DFT results

gaseous TeOF3, name: trifluorooxotellurium; ωB97M-V//ωB97X-D3(BJ); O 2p share of the extra electron's orbital in the relaxed anion 58 %; F 2p share of the extra electron's orbital in the relaxed anion 19 %; Te 5s share of the extra electron's orbital in the relaxed anion 11 %; Te 5p share of the extra electron's orbital in the relaxed anion 9 %; root-mean-square radius of the extra electron's orbital in the relaxed anion 1.7 Å
gaseous Sn(OH)3, name: trihydroxotin; ωB97M-V//ωB97X-D3(BJ); O 2p share of the extra electron's orbital in the relaxed anion 34 %; Sn 5s share of the extra electron's orbital in the relaxed anion 32 %; Sn 5p share of the extra electron's orbital in the relaxed anion 26 %; root-mean-square radius of the extra electron's orbital in the relaxed anion 2.0 Å
gaseous CoO(OH)2, name: dihydroxooxocobalt; ωB97M-V//ωB97X-D3(BJ); O 2p share of the extra electron's orbital in the relaxed anion 91 %; Co 3d share of the extra electron's orbital in the relaxed anion 7 %; root-mean-square radius of the extra electron's orbital in the relaxed anion 1.2 Å
gaseous OsO3F2, name: difluorotrioxoosmium; ωB97M-V//ωB97X-D3(BJ); O 2p share of the extra electron's orbital in the relaxed anion 48 %; Os 5d share of the extra electron's orbital in the relaxed anion 44 %; F 2p share of the extra electron's orbital in the relaxed anion 6 %; root-mean-square radius of the extra electron's orbital in the relaxed anion 1.5 Å